Simulation summary

c-silicon, point defect Sc_i, global-minimum configuration found for each charge state; HSE (remark: the spin is unsure); defect relaxation volume in charge state +1 at EF = E_VBM: 13.6 Å³; relaxation volume for q = +1, EF at the CBM: 10.8 Å³; ∂E^f/∂ε_biax, (001) plane, tensile ε > 0, q = +1, EF = VBM: -105 meV/%; dE_f/dε for uniaxial stress ∥ [110] (ε > 0 in tension, q = +1, EF = E_VBM, min. over orientations): -55 meV/%; upper limit over orientations of the formation energy vs. tensile strain slope, uniaxial stress along [110], charge +1, Fermi energy at the valence band edge: -43 meV/%
4H-SiC (space group P63mc), B on Si's site next to F on C's site, in its lowest form at each charge; DD-r2SCAN (remark: not checked against measurements); relaxation volume ΔV_rel of the 0 charge state: -1.2 Å³; dE_f/dε for biaxial strain in the (001) plane, tension positive, q = 0: 127 meV/%; strain derivative of the defect formation energy for uniaxial stress along [100] (tensile strain positive), charge state 0, minimum over defect orientations: -31 meV/%; strain derivative of the defect formation energy for uniaxial stress along [100] (tensile strain positive), charge state 0, maximum over defect orientations: 214 meV/%
m-hafnium oxide, point defect Se_O, global-minimum configuration found for each charge state; DD-r2SCAN (remark: not checked against measurements); defect relaxation volume in charge state -1 at EF = E_VBM: 9.6 Å³; relaxation volume for q = -1, EF at the CBM: 8.4 Å³